Simulation summary

With ωB97M-V//ωB97X-D3(BJ), we obtain for gaseous PtCl(CO)⁺ (cation of: carbonylchloroplatinum) a spin multiplicity of the ground state of 1.
With ωB97M-V//ωB97X-D3(BJ), we obtain for gaseous SiH⁻ (anion of: silylidyne radical) a spin multiplicity of the ground state of 3.
With ωB97M-V//ωB97X-D3(BJ), we obtain for gaseous Ru(acac)2(CO)⁻ (anion of: bis(acetylacetonato)(carbonyl)ruthenium) a spin multiplicity of the ground state of 2.
With ωB97M-V//ωB97X-D3(BJ), we obtain for gaseous SnH(NH2)2⁺ (cation of: diamidohydridotin) a spin multiplicity of the ground state of 1.
With ωB97M-V//PBE0-D3(BJ), we obtain for gaseous Mn(C5Me5)2 a ground-state spin multiplicity of 2.
With ωB97M-V//ωB97X-D3(BJ), we obtain for gaseous MoH4 (name: molybdenum tetrahydride) a spin multiplicity of the ground state of 3.
Calculations on gaseous PbBr with ωB97M-V//PBE0-D3(BJ) (remark: spin-orbit coupling is treated only roughly) yield a ground-state spin multiplicity of 2.
With ωB97M-V//ωB97X-D3(BJ), we obtain for gaseous PO(OH) (name: hydroxooxophosphorus) a spin multiplicity of the ground state of 1.
With ωB97M-V//ωB97X-D3(BJ), we obtain for gaseous TiCl(NH3)⁺ (cation of: amminechlorotitanium) a spin multiplicity of the ground state of 3.
Calculations on gaseous Cu(NH2NH)(acac) (acac: acetylacetonate) with ωB97M-V//ωB97X-D3(BJ) yield a ground-state spin multiplicity of 2.
Calculations on gaseous Hf(NH2)(NMe2)2⁺ (cation of: amidobis(dimethylamido)hafnium) with ωB97M-V//ωB97X-D3(BJ) yield a spin multiplicity of the ground state of 1.
With ωB97M-V//ωB97X-D3(BJ), we obtain for gaseous W(CO)2(N2) (name: dicarbonyl(dinitrogen)tungsten) a spin multiplicity of the ground state of 1.
With ωB97M-V//ωB97X-D3(BJ), we obtain for gaseous GaMe(NEt2)⁻ (anion of: (diethylamido)(methyl)gallium) a spin multiplicity of the ground state of 1.
Calculations on gaseous AsEt with ωB97M-V//PBE0-D3(BJ) yield a ground-state spin multiplicity of 3.
With ωB97M-V//ωB97X-D3(BJ), we obtain for gaseous ReO2H (name: hydridodioxorhenium) (remark: a ground state's spin is unsure) a spin multiplicity of the ground state of 3.
Calculations on gaseous MoCl3(NH2)2 with ωB97M-V//PBE0-D3(BJ) yield a ground-state spin multiplicity of 2.
Calculations on gaseous La(iPr-fmd)⁻ (anion of: (N,N'-diisopropylformamidinato)lanthanum) with ωB97M-V//ωB97X-D3(BJ) yield a spin multiplicity of the ground state of 2.
Calculations on gaseous GaCl(PH3) (name: chloro(phosphine)gallium) with ωB97M-V//ωB97X-D3(BJ) yield a spin multiplicity of the ground state of 1.
With ωB97M-V//PBE0-D3(BJ), we obtain for gaseous W(CO)5(PF3) a ground-state spin multiplicity of 1.
Calculations on gaseous Al(Me-amd) (name: (N,N'-dimethylacetamidinato)aluminium) with ωB97M-V//ωB97X-D3(BJ) yield a spin multiplicity of the ground state of 1.